We ran PET-OMat-S (machine-learned potential) on In4Al3P5Sb2 in Cm and found that its heat of formation is -0.3 eV/atom.
When HfVMnSi2 in C2/m is calculated with PET-OMat-S (machine-learned potential), the heat of formation is -0.5 eV/atom.
When BaSrPdAg in F-43m is calculated with MS1 (remark: doubtful: it includes the strain energy of another functional's geometry), the heat of formation is -0.3 eV/atom.
When InSbS3 in C2/m is calculated with r2SCAN+D3(BJ), the heat of formation is -0.5 eV/atom.
When CaNi3PdGa6 in Amm2 is calculated with r2SCAN, the heat of formation is -0.5 eV/atom.
When BaAu11Zn in C2/m is calculated with BLYP, the heat of formation is -0.3 eV/atom.
When Zr2TiPd4Sb4 in I-42m is calculated with LDA (remark: doubtful: it includes the strain energy of another functional's geometry), the heat of formation is -0.7 eV/atom.
We ran LDA on Pt3Ni in Pmmm (remark: doubtful: it includes the strain energy of another functional's geometry) and found that its heat of formation is 0.0 eV/atom.
When YZn2Sn2 in Cmcm is calculated with LDA (remark: doubtful: it includes the strain energy of another functional's geometry), the heat of formation is -0.4 eV/atom.
When SrCa3Ge2O8 in Amm2 is calculated with MACE-MPA-0 (machine-learned potential), the heat of formation is -2.6 eV/atom.
We ran LDA on CsHg in P-1 (remark: doubtful: it includes the strain energy of another functional's geometry) and found that its heat of formation is -0.2 eV/atom.
When Be2Hf in P6/mmm is calculated with HSE06 (remark: doubtful: it includes the strain energy of another functional's geometry), the heat of formation is -0.2 eV/atom.
We ran optB88-vdW on Ti3Ga in Pmmn (remark: doubtful: it includes the strain energy of another functional's geometry) and found that its heat of formation is -0.3 eV/atom.
When Ba2HfZrF12 in C222 is calculated with LDA (remark: doubtful: it includes the strain energy of another functional's geometry), the heat of formation is -4.1 eV/atom.
When Ag2Zn2AlGaSe6 in P1 is calculated with LDA (remark: doubtful: it includes the strain energy of another functional's geometry), the heat of formation is -0.5 eV/atom.
When MoPAs in C2/m is calculated with r2SCAN, the heat of formation is -0.4 eV/atom.
When Ti2PdSi2 in P4/mbm is calculated with PBEsol, the heat of formation is -0.9 eV/atom.
We ran r2SCAN on Hf12IrPt3 in Fm-3 and found that its heat of formation is -0.6 eV/atom.
We ran r2SCAN+SOC on LiAuP2 in C2/m (remark: doubtful: it includes the strain energy of another functional's geometry) and found that its heat of formation is -0.4 eV/atom.
When YScAuAg in F-43m is calculated with r2SCAN+D3(BJ)-ATM, the heat of formation is -0.6 eV/atom.
When Ba4Cu4TeSSe4 in P-1 is calculated with LAK (remark: doubtful: it includes the strain energy of another functional's geometry), the heat of formation is -1.2 eV/atom.
We ran PET-MAD-S 1.6 (machine-learned potential) on SrCaAg2 in P4/mmm and found that its heat of formation is -0.3 eV/atom.
When VIr2TeSe5 in Cm is calculated with r2SCAN, the heat of formation is -0.5 eV/atom.
We ran r2SCAN on lithium niobate-type ZnGeO3 and found that its heat of formation is -1.7 eV/atom.
We ran BEEF-vdW on ZrNb2C2 in Immm (remark: doubtful: it includes the strain energy of another functional's geometry) and found that its heat of formation is -0.7 eV/atom.
When SrIrSi in P4/nmm is calculated with PBEsol, the heat of formation is -0.8 eV/atom.
We ran PET-OMAD-S (machine-learned potential) on BaAgAsTe3 in P21/m and found that its heat of formation is -0.6 eV/atom.
We ran PBEsol on Ga7AlP4As4 in P3m1 and found that its heat of formation is -0.4 eV/atom.
We ran PET-OMat-S (machine-learned potential) on YCo2Si2 in I4/mmm and found that its heat of formation is -0.8 eV/atom.
We ran PET-MAD-S 1.6 (machine-learned potential) on Al3BN2P2 in P3m1 and found that its heat of formation is -0.8 eV/atom.
We ran PET-MAD-S 1.6 (machine-learned potential) on Ag2SnSSe2 in Cmc21 and found that its heat of formation is -0.3 eV/atom.
We ran PBEsol on Ag4Cd2SiGeS8 in Pm and found that its heat of formation is -0.4 eV/atom.